We ran r2SCAN meta-GGA on La2Ir4ZnSb3 (P-4m2) and found that its magnitude of e²qQ/h at the Zn site is 0.895 MHz and its highest Zn NQR frequency is 0.268 MHz.
We ran r2SCAN meta-GGA on ZrMnGe (#129) and found that its mean Bader effective charge QB of Zr is 1.38 e, its mean Bader effective charge QB of Mn is 0.28 e and its mean Bader effective charge QB of Ge is -1.65 e.
When CrO3 (chromium trioxide) (#26) is calculated with r2SCAN+rVV10 shifted to the HSE06 gap, the static refractive index n(0) is 2.23, the high-frequency dielectric constant is 4.99, the optical constant n at 589 nm is 2.36, the long-wavelength birefringence is 0.227, the birefringence at 589 nm is 0.282 and the Abbe coefficient is 12. Measurements on CrO3 (Ama2) find a refractive index of 1.634 (film, at 193 nm).
When K2AuTeO6 (#12) is calculated with HSE06 hybrid DFT, the calculated band gap Eg is 0.00 eV.
We ran r2SCAN+rVV10 on Ni(H2PO2)2·6H2O (#15) and found that its VB1–VB2 splitting in the spin channel of the VBM is 0.00 eV and its energy distance to the opposite-spin VBM is 0.28 eV.
We ran r2SCAN meta-GGA on BaIr2Al2 (#129) and found that its maximum ρλ over the transport axes is 36.5 ×10⁻¹⁶ Ω m².
We ran r2SCAN meta-GGA on Pd6BiSb (P4/mmm) and found that its number of 4d electrons per palladium atom in filled states is 9.4, its palladium 4d band centre (filled states only, Fermi level at zero) is -3.02 eV, its number of 6s electrons per bismuth atom in filled states is 1.7, its bismuth 6s band centre (filled states only, Fermi level at zero) is -11.53 eV, its number of 6p electrons per bismuth atom in filled states is 3.0 and its bismuth 6p band centre (filled states only, Fermi level at zero) is -4.72 eV.
When the 193Ir Mössbauer spectrum of BaCoIrO6 (P312) is calculated with r2SCAN meta-GGA, the Ir Mössbauer isomer shift with respect to iridium metal is 1.13 mm/s.